Within r2SCAN, LaRhPtP (space group P4/nmm, tetragonal) is found to have an average Bader charge of La of 1.62 e, an average Bader charge of Rh of -0.26 e, an average Bader charge of Pt of -1.02 e and an average Bader charge of P of -0.34 e.
Within r2SCAN, Na₂Ca₃B₅O₈(SO₄)₂(OH)₂Cl (space group C2/c, monoclinic) is found to have an electron band mass of 0.57 mₑ.
TiTa₂Si₆ (space group C222, orthorhombic) was studied in r2SCAN, where its mean interband ε″ (800–2500 nm) equals 20.
Co₂VGa (space group Fm3̄m, cubic) was studied in r2SCAN, where its imaginary part of the interband dielectric function at 3 eV equals 25 and its imaginary part of the interband dielectric function at 5 eV equals 7.8.
Within r²SCAN+rVV10, black P (space group Cmce) is found to have a color coordinate L* of 67, a CIELAB a* of 1, a CIELAB b* of -2 and a colour coordinate C* (CIELAB) of 3.
Within r2SCAN, ScTa6Sn6 (space group P6/mmm) is found to have an electric field gradient (EFG) V_zz at scandium nuclei of -1.76 ×10²¹ V/m², a Sc quadrupolar asymmetry parameter η_Q of 0.00, an absolute value of eQV_zz/h at the scandium nucleus of 9.34 MHz, a highest pure quadrupole resonance frequency of scandium of 2.00 MHz, an electric field gradient (EFG) V_zz at tantalum nuclei of -33.7 ×10²¹ V/m² and a Ta quadrupolar asymmetry parameter η_Q of 0.86.
Rh₁₃Pt₃ (space group Amm2, orthorhombic) was studied in r2SCAN, where its Rh–Rh nearest-neighbor distance equals 2.67 Å and its shortest Rh–Pt bond length equals 2.68 Å.
Within r2SCAN, SrNi₄Sn₆ (space group I4̄2m, tetragonal) is found to have a σ_abs/V for a small spherical nanoparticle in water at λ = 400–700 nm of 13 μm²/μm³ and a σ_abs/V for a small spherical nanoparticle in water at λ = 700–1350 nm of 6.2 μm²/μm³.